Calculated properties

## HfZrO4 (Pc), interstitial Ga, an ordered alloy, in the lowest form on its migration path
hybrid DFT (HSE06) results
remark: a rival form or path lies close; not checked against measurements
ΔV<sub>rel</sub> (q = +3, E<sub>F</sub> = E<sub>V</sub>): 20.0 Å³
relaxation volume of the defect with charge +3, electron chemical potential at the CBM: 25.2 Å³

## B2 NiAl, Pd-for-Ni substitution
DFT (PBEsol) results
remark: not checked against measurements
relaxation volume: 5.2 Å³
rate of change of formation energy with (001) in-plane biaxial tensile strain: -39 meV/%
dE_f/dε (uniaxial stress ∥ [100], tensile ε > 0): -12 meV/%